We ran r2SCAN+U on Mg2FeTaO6 in #146 and found that its modulus of rigidity is 90.3 GPa, its Young's modulus is 232 GPa, its Poisson coefficient is 0.28, its mass density is 5.98 g/cm³, its bulk modulus is 179 GPa and its A^U is 0.18.

We ran DFT-r2SCAN on MnCuSb2 in #38 and found that its ρλ along the worst axis is 10.3 ×10⁻¹⁶ Ω m² and its transport spin polarization P_t is 26 %.

When C16H20O in #4 is calculated with r2SCAN+rVV10, the hydrostatic pressure coefficient of the energy gap is -243 meV/GPa, the computed bandgap volume deformation potential α_V is 2.51 eV, the computed direct-gap volume deformation potential a_V is 0.99 eV and the bulk modulus is 10.3 GPa.

When Ra3Mn2O8 in R-3m is calculated with r2SCAN+U, the n-type DOS effective mass is 8.2 mₑ, the effective density of states in the conduction band at 300 K is 5.9e+20 cm^-3, the CB1–CB2 separation within the CBM spin channel is 0.25 eV, the m_h* is 8.7 mₑ, the DOS effective mass m*_DOS (holes) is 11 mₑ and the effective density of states for holes at T = 300 K is 9.7e+20 cm^-3.

We ran r2SCAN+U+rVV10 on YMnCl6 in #5 and found that its ⟨V_Bader⟩(Y) is 13.9 Å3, its ⟨V_Bader⟩(Mn) is 9.5 Å3 and its ⟨V_Bader⟩(Cl) is 30.8 Å3.

When In2NpO6 in #136 is calculated with r2SCAN+U, the absolute value of the spin moment μ_S at the Np site (SOC included) is 0.99 μ_B.

When MgNb2Rh3Sb3 in Cc is calculated with DFT-r2SCAN, the Sb 5p orbital occupancy per atom is 3.7 and the occupied Sb 5p band center relative to the valence band maximum is -3.40 eV.

We ran DFT-r2SCAN on Ni5Ga6 in Immm and found that its shortest Ni–Ga distance is 2.43 angstrom.

When Rb2LiGaBr6 in #225 is calculated with DFT-HSE06, the computed minimum direct energy gap is 2.42 eV and the computed energy gap including spin-orbit interaction is 2.32 eV.

We ran DFT-r2SCAN on LaPtCuSn2 in #119 and found that its average interband contribution to Im(ε) in the 800–2500 nm range is 19.

When Zr6CuSb2 in #189 is calculated with DFT-r2SCAN, the volume is 21.6 A^3/atom.

When SrNiIrSn2 in #119 is calculated with DFT-r2SCAN, the absolute value of the spin moment μ_S at the Ni site (SOC included) is 0.43 μ_B and the absolute value of the spin moment μ_S at the Ir site (SOC included) is 0.16 μ_B.

We ran DFT-r2SCAN on Y4InSi in P21/m and found that its Bader partial charge averaged over Y sites is 1.24 e, its Bader partial charge averaged over In sites is -2.30 e and its Bader partial charge averaged over Si sites is -2.40 e.

We ran DFT-r2SCAN on Fe2Zn3 in #139 and found that its interband ε_2 at 0.5 eV is 50, its interband ε_2 at 0.75 eV is 49, its interband ε_2 at 1 eV is 35, its interband ε_2 at 1.25 eV is 20, its interband ε_2 at 1.5 eV is 15 and its interband ε_2 at 2 eV is 15.

We ran DFT-r2SCAN on ordered Zr3In0.5Ga0.5 in #123 and found that its second-order elastic constant C11 is 148 GPa, its second-order elastic constant C12 is 78.9 GPa, its second-order elastic constant C13 is 78.6 GPa, its second-order elastic constant C33 is 147 GPa, its second-order elastic constant C44 is 73.9 GPa and its second-order elastic constant C66 is 76.1 GPa.

When Co2ScSbO6 in #146 is calculated with r2SCAN+U, the volume is 11.1 A^3/atom.

We ran DFT-r2SCAN on Mo9Ni7P6 in #2 and found that its DOS at E_F is 0.65 per eV per atom.

We ran DFT-r2SCAN on 119Sn Mössbauer spectroscopy of ZnIn14Sn in #123 and found that its tin isomer shift referenced to SnO2 or CaSnO3 is 2.85 mm/s, its quadrupole splitting ΔE_Q of Sn is 0.20 mm/s, its principal EFG component V_zz at the Sn site is -2.42 ×10²¹ V/m² and its EFG asymmetry (Sn) is 0.00.

When La6As5Se in C2/m is calculated with r2SCAN+rVV10, the Bader partial charge averaged over La sites is 1.66 e, the Bader partial charge averaged over As sites is -1.72 e and the Bader partial charge averaged over Se sites is -1.39 e.

We ran DFT-r2SCAN on BaNiCuSi in #187 (remark: metallic, and in good metals electrons carry most of the heat) and found that its electronic thermal conductivity from the Wiedemann–Franz law at 300 K is 36 W/m·K, its B/G ratio is 2.45, its longitudinal sound velocity v_L is 4.38 km/s, its transverse acoustic velocity is 2.25 km/s, its average elastic wave velocity v_m is 2.52 km/s, its Debye temperature θ_D is 275 K and its minimum lattice contribution to the thermal conductivity is 0.66 W/m·K.

We ran DFT-r2SCAN on Ti2Ga5 in P4/mbm and found that its second-order elastic constant C11 is 194 GPa, its second-order elastic constant C12 is 48.8 GPa, its second-order elastic constant C13 is 61.3 GPa, its second-order elastic constant C33 is 205 GPa, its second-order elastic constant C44 is 85.5 GPa and its second-order elastic constant C66 is 53.4 GPa.

We ran r2SCAN+rVV10 on C10H10O6 in #2 and found that its energy offset between the first and second valence bands is 1.08 eV.

We ran r2SCAN+rVV10 on In3Sn2Bi2 in #71 and found that its perceptual lightness L* is 90, its a* is 0.00, its color parameter b* is -3 and its C*_ab is 3.

We ran r2SCAN+rVV10 on C14H8Cl2N4 in #14 and found that its formation energy from the elements is 0.11 eV per atom.

When Rb3UCl7 in Cm is calculated with r2SCAN+U, the J_s is 0.061 T.

When ThRu2GeSi in I4mm is calculated with DFT-r2SCAN, the computed band gap E_g is 0.00 eV.

When Y2FeGaC in #123 is calculated with DFT-r2SCAN, the ⟨V_Bader⟩(Y) is 15.7 Å3, the ⟨V_Bader⟩(Fe) is 17.1 Å3, the ⟨V_Bader⟩(Ga) is 30.1 Å3 and the ⟨V_Bader⟩(C) is 14.7 Å3.

When Ca2FeNi3Ge4 in #115 is calculated with DFT-r2SCAN, the ⟨V_Bader⟩(Ca) is 13.0 Å3, the ⟨V_Bader⟩(Fe) is 14.2 Å3, the ⟨V_Bader⟩(Ni) is 15.4 Å3 and the ⟨V_Bader⟩(Ge) is 19.2 Å3.

When CoF2 in Pa-3 is calculated with r2SCAN+U, the net magnetization is 0.00 μB/atom.

We ran r2SCAN+rVV10 shifted to the HSE06 gap on C7H5N5 in #11 and found that its refractive index in the long-wavelength limit is 1.84, its ε_inf is 3.38, its n(589 nm) is 1.90, its zero-frequency electronic birefringence Δn(0) is 0.638, its birefringence value (Δn) at λ = 589 nm is 0.725 and its Abbe number (ν_d) is 18.

When V2CrNi in #123 is calculated with DFT-r2SCAN, the magnitude of the Cr quadrupole coupling constant is 5.34 MHz, the highest zero-field quadrupole resonance frequency of the Cr nuclei is 2.67 MHz, the principal EFG component V_zz at the Ni site is -1.30 ×10²¹ V/m², the EFG asymmetry (Ni) is 0.00, the magnitude of the Ni quadrupole coupling constant is 5.09 MHz and the highest zero-field quadrupole resonance frequency of the Ni nuclei is 2.55 MHz.

We ran DFT-r2SCAN on Hf2ON2 in #1 and found that its energy above the convex hull is 1 meV per atom, its cohesive energy per atom is 7.50 eV per atom, its mass density is 10.49 g/cm³ and its E_form (SOC) is -2.462 eV per atom.